K2Fr2OCl2 in I4/mmm, No. 139; GGA-PBEsol (remark: doubtful); m_h* (harmonic average over directions) 1.617 mₑ
NbAg2LiS4 in P-42m, No. 111; GGA-PBEsol; Voigt–Reuss–Hill shear modulus 10.82 GPa; Young's modulus E in the Hill approximation 27.68 GPa; stiffness matrix element C11 66.91 GPa; stiffness matrix element C12 9.52 GPa; stiffness matrix element C13 4.02 GPa; stiffness matrix element C33 32.15 GPa
La2SrS2F4 in I4/mmm, No. 139, (001)-plane biaxial strain: +1%; GGA-PBEsol; V/N 17.7 Å^3/atom
GaAlB2P4 in Pm; r²SCAN; calculated minimum vertical band gap 0.960 eV